* SrHfP2 in R-3m: PBE electronic density of states near the Fermi level (within about 0.4 eV) 0.164 states/eV per atom
* BiSbTe3 in R3m, sheet, 2 layers: HSE06 (remark: doubtful) ionization potential (IP) 5.0 eV